DFT results

| compound | space group | system | functional | result |
|---|---|---|---|---|
| Nb₂Re₂STe₇ | P3m1 | - | HSE | DOS within ~0.4 eV of EF 0.319 states/eV per atom; maximum atom-resolved spin moment 0.963 μB |
| CaGe₄O₉ | C2 | +1% (010) biaxial strain | r²SCAN | maximum distance from O to its first-shell neighbors 1.925 Å; strain along the (010) plane normal -0.938 % |
| Mo₂V₂S₃Te₅ | P3m1 | - | PBEsol+SOC | magnetic moment 0.12 μB/atom |
| Mg₃Ag₄Al | I4/mmm | - | HSE | computed Eg 0.00 eV |